r2SCAN+SOC predicts that mobile holes (h⁺) in trirutile lithium hexafluorogermanate has a thermopower at 300 K for a doping level of 1e+18 cm⁻³ of 658 uV/K, a thermopower at 300 K for a doping level of 1e+19 cm⁻³ of 460 uV/K, a thermopower at 300 K for a doping level of 1e+20 cm⁻³ of 266 uV/K and a thermopower at 300 K for a doping level of 1e+21 cm⁻³ of 101 uV/K.
r2SCAN+rVV10 predicts that K3LuSb2 (space group Ibam) (at 300 K) has a cubic-to-harmonic force ratio in percent at classical thermal displacements of 23, a percentage share of four-phonon interactions in the scattering of heat-conducting phonons of 11 and a percentage of κ$_{lat}$ carried by phonon coherences of 15.